Computed values

| Formula | Symmetry | Case | Theory | Directional harmonic mean hole mass ⟨1/mh*⟩⁻¹ [mₑ] |
|---|---|---|---|---|
| WSeS | P-6m2 | -2.4% biaxial strain in the (0001) plane | LDA | 1.008 |